Simulation summary

[PBEsol on HSE06 geometries] monoclinic HfO2 (space group P2_1/c), Y_Hf-H_i, charge -1, spin 1/2, about C1 symmetry, nucleus: Hf with 7 O at 2.04 to 2.26 Å, 5.64 Å from the atom with the most spin (remark: hardly checked against measurements for such a metal; this charge is never the stable one; the orbital term is left out, and may be large; the isotropic part lacks core polarization): isotropic ¹⁷⁷Hf hyperfine coupling a = 17.1 MHz, axial ¹⁷⁷Hf hyperfine coupling b (A∥ = a + 2b) = -0.50 MHz